Computed values

Mg₅CdO₆ (C2/m) by HSE06@PBE => calculated energy gap 4.4 eV
MgCdS₂, thin film exposing the (11-20) face, ~8 Å slab cut parallel to the {110} planes of the cubic parent structure by HSE06@PBE => calculated energy gap 3.4 eV
NaSbSeTe (Pmn21), sheet, 2 layers by HSE06 (remark: doubtful: the gap is so narrow that the bands may be crossed or inverted) => calculated energy gap 0.1 eV
CO2 (P3121), (0001) surface, 6.1 Å film by PBE+D3(BJ) => calculated energy gap 5.1 eV
Hf₃WO₈ (P-4m2) by LDA => calculated energy gap 0.0 eV
HfSeS (P3m1), free-standing 2D crystal, 1-layer-thick film by LAK => calculated energy gap 1.3 eV
orthorhombic platinum silicide(010) surface, film 7.3 angstroms in thickness by PBEsol => calculated energy gap 0.0 eV [lab value: bulk PtSi (B31, Pnma): band gap = 0 eV (a metal, no gap)]
indium phosphide (InP), (110) surface plane, film 8.4 angstroms in thickness by PBE => calculated energy gap 1.2 eV [lab value: bulk InP (F-43m): band gap = 1.41 eV]
GaAl₄P₅(100) surface (I-4), film 8.6 angstroms in thickness by HSE06@PBE => calculated energy gap 1.3 eV
HZO (HfZrO₄) (P2₁) by PBE0@PBE => calculated energy gap 6.4 eV
Si3Ge2C (Pm) by r2SCAN => calculated energy gap 0.0 eV
selenium (Se) (C2) by WC => calculated energy gap 0.9 eV [lab value: Se (P3121): band gap = 1.8 eV (0 K)]